With AM05, we obtain for marcasite-type RuAs2 a formation energy of -0.42 eV/atom.